Ag2 Ge1 S1 Se2 [#36], -2.4% (001) biaxial strain by GGA-PBEsol => electronic density of states near the Fermi level (within about 0.4 eV) 0.102 states/eV per atom, E_strained − E_unstrained 7.402 meV per atom, direction-averaged in-plane stress σ_ip (positive for tension) -2.024 GPa
Ba₂CoPtN (barium cobalt platinum nitride) [#123], at a pressure of 6 GPa by r²SCAN => electronic density of states near the Fermi level (within about 0.4 eV) 0.310 states/eV per atom, max. atomic spin moment m_s 1.355 μB
Hf₄NiSb (hafnium nickel antimonide) [#124] by r²SCAN => electronic density of states near the Fermi level (within about 0.4 eV) 0.871 states/eV per atom
intermetallic USn₃ [#123], +4.5% (110) biaxial strain by MGGAC => electronic density of states near the Fermi level (within about 0.4 eV) 0.533 states/eV per atom, max. atomic spin moment m_s 2.629 μB
ordered Hf₀.₈Zr₀.₂Se₁.₆Te₀.₄ [#156] by rev-vdW-DF2 => electronic density of states near the Fermi level (within about 0.4 eV) 0.212 states/eV per atom
ordered Mo₀.₅W₀.₅Ir₃Ge₄ [#146] by GGA-PBEsol => electronic density of states near the Fermi level (within about 0.4 eV) 0.501 states/eV per atom
intermetallic YFeCd₅ [#123] by MGGAC (remark: not the ground state) => electronic density of states near the Fermi level (within about 0.4 eV) 0.615 states/eV per atom, max. atomic spin moment m_s 2.896 μB
ScBi₃Ti₂O₉ (scandium bismuth titanium oxide) [#12] by GGA-PBEsol => electronic density of states near the Fermi level (within about 0.4 eV) 0.164 states/eV per atom
TaNb2Si6 [P1] by vdW-DF-cx => electronic density of states near the Fermi level (within about 0.4 eV) 0.314 states/eV per atom
TiRh4Zn2Ge [P4/mmm], P4/mmm order with 33% unlike pairs by HISS => electronic density of states near the Fermi level (within about 0.4 eV) 0.192 states/eV per atom
CsUAuTe₃ (cesium uranium gold telluride) [#63] by LDA => electronic density of states near the Fermi level (within about 0.4 eV) 1.166 states/eV per atom, spin polarization near E_F 98.37 %, max. atomic spin moment m_s 1.988 μB
W₂TiVO₈ (tungsten titanium vanadium oxide) [#65] by r²SCAN (remark: not the ground state) => electronic density of states near the Fermi level (within about 0.4 eV) 0.282 states/eV per atom, spin polarization near E_F 36.00 %, max. atomic spin moment m_s 1.624 μB